DFT results

At the r²SCAN+rVV10 level, Y<sub>2</sub>ZrSb<sub>3</sub> (space group I4/mmm) shows an ε″ (interband, 0.5 eV) of 14, an ε″ (interband, 0.75 eV) of 9.8, an ε″ (interband, 1 eV) of 11, an ε″ (interband, 1.25 eV) of 9.6, an ε″ (interband, 1.5 eV) of 9.3 and an ε″ (interband, 2 eV) of 12.